Compound & Symmetry & Case & Theory & Result & experiment \\
\hline
Ca$_{2}$ZnO$_{2}$Cl$_{2}$ & #139 & at 5 GPa & PBEsol & unit-cell edge length a 3.900 Å; c-axis lattice parameter 13.91 Å; theoretical density 3.902 g/cm³; avg. NN distance r$_{NN}$ 2.277 Å; shortest Zn–neighbor distance in the first coordination shell 1.950 Å; longest Zn bond length in the first coordination shell 1.950 Å & - \\
ordered Sn$_{0.5}$Si$_{0.5}$O$_{2}$ & #4 & - & PBE & unit-cell edge length a 5.290 Å; cell parameter along the b axis 4.913 Å; c-axis lattice parameter 7.734 Å; theoretical density 3.483 g/cm³; avg. NN distance r$_{NN}$ 1.745 Å; conventional unit-cell parameter β 90.05 ° & - \\
BaSrMnSnO$_{6}$ & #156 & - & PBE & unit-cell edge length a 5.789 Å; c-axis lattice parameter 5.266 Å; theoretical density 5.373 g/cm³; avg. NN distance r$_{NN}$ 2.111 Å & - \\
Pt3NiSi4 & Pm & +1% biaxial strain in the (001) plane & PBEsol & unit-cell edge length a 5.516 Å; cell parameter along the b axis 3.562 Å; c-axis lattice parameter 5.819 Å; theoretical density 10.98 g/cm³; avg. NN distance r$_{NN}$ 2.373 Å; shortest Ni–neighbor distance in the first coordination shell 2.344 Å & - \\
ordered W$_{0.5}$Mo$_{0.5}$Se$_{2}$ & #164 & uniaxial strain ∥ [11-20]: -0.5% & PBE+D3(BJ) & unit-cell edge length a 3.278 Å; c-axis lattice parameter 25.54 Å; theoretical density 8.352 g/cm³; avg. NN distance r$_{NN}$ 2.529 Å; shortest W–neighbor distance in the first coordination shell 2.533 Å; longest W bond length in the first coordination shell 2.537 Å & - \\
Sb$_{2}$Te$_{3}$ & #62 & uniaxial strain ∥ [001]: +2.4% & PBE+D3(BJ) & unit-cell edge length a 12.34 Å; cell parameter along the b axis 4.192 Å; c-axis lattice parameter 12.31 Å; theoretical density 6.534 g/cm³; avg. NN distance r$_{NN}$ 2.906 Å; shortest Te–neighbor distance in the first coordination shell 2.850 Å & unstrained Sb2Te3 (rhombohedral, R-3m): density 6.5 g/cm³ \\
MgSn$_{5}$O$_{6}$ & #8 & uniaxial strain ∥ [010]: +1.6% & PBE & unit-cell edge length a 11.38 Å; cell parameter along the b axis 5.569 Å; c-axis lattice parameter 7.395 Å; theoretical density 5.201 g/cm³; avg. NN distance r$_{NN}$ 2.148 Å; shortest Sn–neighbor distance in the first coordination shell 2.238 Å & - \\
TiPtCuAl3 & Amm2 & at 3 GPa & r2SCAN & unit-cell edge length a 3.878 Å; cell parameter along the b axis 3.684 Å; c-axis lattice parameter 11.92 Å; theoretical density 7.556 g/cm³; avg. NN distance r$_{NN}$ 2.663 Å; shortest Al–neighbor distance in the first coordination shell 2.639 Å & - \\